First-principles data

barium strontium titanium oxide Ba2SrTi3O9 in P4mm, -0.8% (001) biaxial strain by rigid-ion Morse (force field) (remark: doubtful) => E_strain 1.154 meV atom⁻¹, half-trace of the in-plane stress tensor (compression negative) -1.867 GPa
marcasite ferrous disulfide in Pnnm, -1% (001) biaxial strain by DFT (LDA) => E_strain 3.451 meV atom⁻¹, half-trace of the in-plane stress tensor (compression negative) -4.222 GPa
tin silicide Sn2Si in Imma, -0.5% strain applied along the [010] axis by GFN1-xTB (tight binding) => E_strain 0.142 meV atom⁻¹, uniaxial stress (tension positive) -0.285 GPa
indium gallium selenide In3GaSe4 in P3m1, shear strain of +5.4% between the [1-100] and [0001] directions by MACE-MPA-0+D3(BJ) (machine-learned potential) => E_strain 2.332 meV atom⁻¹, shear component of the stress tensor 0.442 GPa
KTaO3 (potassium metatantalate) in Pm-3m, biaxially strained by +1.6% in the (001) plane, cell otherwise fixed by DFT-PBEsol => E_strain 9.747 meV atom⁻¹, half-trace of the in-plane stress tensor (compression negative) 7.727 GPa
In2GaAlAs4 in Pm, -1% biaxial strain in the (001) plane by SevenNet-0 (machine-learned potential) => E_strain 1.457 meV atom⁻¹, half-trace of the in-plane stress tensor (compression negative) -0.887 GPa
Ag5CuSn2 intermetallic in Pmm2, uniaxial [100] strain of +1.5%, laterally clamped by MACE-MPA-0 (machine-learned potential) => E_strain 1.171 meV atom⁻¹, uniaxial stress (tension positive) 1.286 GPa
tantalum niobium carbide Ta3NbC4 in Cmmm, -3% strain applied along the [001] axis by DFT-PBE (remark: doubtful) => E_strain 17.11 meV atom⁻¹
pyrite-type tin(IV) oxide, biaxially strained by +2% in the (111) plane, cell otherwise fixed by DFT-PBE => E_strain 11.34 meV atom⁻¹, half-trace of the in-plane stress tensor (compression negative) 7.905 GPa
lanthanum lead tin sulfide La2PbSnS6 in P2_1/c, -3.6% strain applied along the [100] axis by PET-OMat-S (machine-learned potential) => E_strain 4.919 meV atom⁻¹, uniaxial stress (tension positive) -1.657 GPa
InAlNSb in R3m, +2% biaxial strain in the (0001) plane, other dimensions held by MACE-MPA-0 (machine-learned potential) => E_strain 6.622 meV atom⁻¹, half-trace of the in-plane stress tensor (compression negative) 2.300 GPa
Co1 Na5 O2 S1 in P4/mmm, biaxially strained by -1.5% in the (001) plane, cell otherwise fixed by MACE-MPA-0 (machine-learned potential) => E_strain 2.277 meV atom⁻¹, half-trace of the in-plane stress tensor (compression negative) -1.285 GPa
As1 Ge1 P1 Zn1 in I2_12_12_1, -1% strain applied along the [010] axis by SevenNet-l3i5 (machine-learned potential) => E_strain 0.329 meV atom⁻¹, uniaxial stress (tension positive) -0.480 GPa
PbCl2 (plumbous chloride) in Fm-3m, -3% strain applied along the [110] axis by DFT-PBE => E_strain 2.004 meV atom⁻¹, uniaxial stress (tension positive) -0.687 GPa
F2 Nb1 Te1 in P4/mmm, +1.2% (001) biaxial strain by MACE-MPA-0 (machine-learned potential) => E_strain 4.331 meV atom⁻¹, half-trace of the in-plane stress tensor (compression negative) 2.469 GPa
cotunnite hafnium(IV) oxide, -0.75% (100) biaxial strain by DFT-PBE => E_strain 1.351 meV atom⁻¹, half-trace of the in-plane stress tensor (compression negative) -2.798 GPa